Calculated properties

Formula	Space group	System	Method	Computed Eg (direct) [eV]
TiGeO4	Pmmm	+2% uniaxial strain along [100]	PBE	1.171
HgZn₂SeTe₂	P3m1, trigonal	biaxially strained by -3.6% in the (0001) plane	PBEsol0	0.622